Sc8NSe4S3 (R-3m, #166) by r2SCAN → electrons per atom (filled shells, Sc 3d) 1.8, band centre from the Fermi level (filled shells, Sc 3d) -3.10 eV, electrons per atom (filled shells, N 2p) 4.3, band centre from the Fermi level (filled shells, N 2p) -4.48 eV, electrons per atom (filled shells, Se 4p) 4.8, band centre from the Fermi level (filled shells, Se 4p) -4.65 eV